First-principles data

gaseous TiCl3(OCH2CF3), name: trichloro(2,2,2-trifluoroethoxo)titanium; r2SCAN-D4//ωB97X-D3(BJ) (remark: not checked against measurements); vertical ionization energy 10.73 eV; adiabatic ionization energy (the cation is rearranged) 10.45 eV; vertical electron affinity 1.39 eV; adiabatic electron affinity 2.21 eV; anion vertical detachment energy 2.70 eV
dissociative electron attachment to gas-phase Pt(CO)2(PF3) producing Pt(CO)2⁻ and PF3; PBE0-D3(BJ)//ωB97X-D3(BJ) (remark: not checked against measurements); thermochemical threshold energy at 0 K 0.07 eV
a-In–Ga–Zn–O with cation ratio In:Ga:Zn = 5:1:6, Zn atom (neighbours O at 1.94, 1.95, 1.97 and 2.00 Å; nearest metal Zn at 2.85 Å; 3.74 Å from the defect) at interstitial H (charge +1; as a hydroxyl; nearest metals Zn at 2.5 Å, Zn at 2.6 Å, In at 2.7 Å, In at 3.0 Å and Zn at 3.3 Å); r²SCAN (remark: not checked against measurements; a learned potential made the glass; without the cell's charged background, about 0.2 eV higher per unit of positive charge; with the core hole its sign may differ); initial-state Zn 1s binding-energy shift (relative to its element's mean in the defect-free film) -0.45 eV; initial-state Zn 1s binding-energy shift (relative to the same atom without the defect) -0.59 eV
amorphous In-Ga-O with In:Ga = 3:1, O atom (bonded to 2 In and 1 Ga; 2.29 Å from the defect) at interstitial H (charge +1; as a hydroxyl; nearest metals In at 2.7 Å, In at 2.8 Å, In at 2.8 Å, Ga at 3.0 Å and In at 3.2 Å); HSE06 on r2SCAN geometries (remark: such values missed their lab check; a learned potential made the glass; includes a lasting rearrangement of the glass; the sign means little, as η is near 1); quadrupole coupling C_Q of ¹⁷O 4.35 MHz
a-In–Ga–Zn–O with cation ratio In:Ga:Zn = 3:1:2, In atom (neighbours O at 2.11, 2.14, 2.15, 2.22, 2.31 and 2.44 Å; nearest metal Ga at 3.03 Å; 2.78 Å from the defect) at interstitial H (charge +1; as a hydroxyl; nearest metals In at 2.6 Å, In at 2.7 Å, In at 2.8 Å, Ga at 2.8 Å and In at 2.9 Å); HSE06 ΔSCF on r2SCAN geometries (remark: not checked against measurements; a learned potential made the glass; without the cell's charged background, about 0.2 eV higher per unit of positive charge); core-level In 3d binding-energy shift (relative to its element's mean in the defect-free film) 0.32 eV
cubic AsB, Si_As defect, charge -1, no free-carrier scattering; PBEsol (partly with r2SCAN force constants) + T-matrix and Boltzmann transport (remark: the same calculation in r2SCAN missed its lab check on dopants that give free carriers); lattice thermal conductivity at 300 K (1e17 defects/cm³) 1240 W/(m K); lattice thermal conductivity at 300 K (1e18 defects/cm³) 1150 W/(m K); lattice thermal conductivity at 300 K (1e19 defects/cm³) 715 W/(m K); lattice thermal conductivity at 300 K (1e20 defects/cm³) 251 W/(m K); lattice thermal conductivity at 300 K (1e21 defects/cm³) 93.9 W/(m K)
pristine bixbyite In2O3(111) surface, reaction In(OCH3)* + CH3OH(g) → In(OCH3)2* + H* (on O) at a top In atom (originally bonded to 5 O), 1.78 nm² cell; rev-vdW-DF2//r2SCAN+rVV10 (remark: not checked against measurements; a state may be metastable); reaction energy of the ligand's uptake -1.57 eV
diamond cubic Si (Fd-3m), Co on Si's site, charge +1; HSE (remark: from a small supercell, whose images affect the defect strongly); distance from Co to Si (the 4 nearest Si) 2.27 Å; stretching force constant between Co and Si (the 4 nearest Si) 6.9 eV/Å²
a-InGaZnO4, O atom (bonded to 1 In and 3 Zn; 2.64 Å from the defect) at an O vacancy holding two H (charge +2; as one H on metal and a hydroxyl; the missing O was bonded to 2 Ga and 1 Zn; nearest metals Ga at 2.0 Å, Zn at 2.1 Å, Ga at 2.5 Å, Ga at 3.1 Å and In at 3.4 Å); r²SCAN (remark: such values missed their lab check; a learned potential made the glass); quadrupole coupling C_Q of ¹⁷O -2.91 MHz; field-gradient asymmetry η 0.51
gaseous CrO2Br2, name: dibromodioxochromium; r2SCAN-D4//ωB97X-D3(BJ) (remark: not checked against measurements; the double hybrid and the other functionals disagree); vertical ionization energy 10.79 eV; adiabatic ionization energy (the cation is rearranged) 11.11 eV; vertical electron affinity 3.02 eV; adiabatic electron affinity 3.54 eV; anion vertical detachment energy 3.76 eV
bare Mo(110), B atom (in BH2; bonded to 2 H, and to 4 Mo of the surface) of the adsorbed product of the step BH3 → BH2* + H*, coverage 0.89 per nm²; RPBE ΔSCF on r2SCAN+rVV10 geometries (remark: its lab check passed, but had no case like this; the product may have lower forms); core-level B 1s binding energy (from the Fermi level, calibrated to one measured line) 188.52 eV
gas-phase reaction [BCl2(OEt)]2 → 2 BCl2(OEt); r2SCAN-D4//PBE0-D3(BJ) (remark: not checked against measurements); dissociation enthalpy at 298 K 34.7 kJ/mol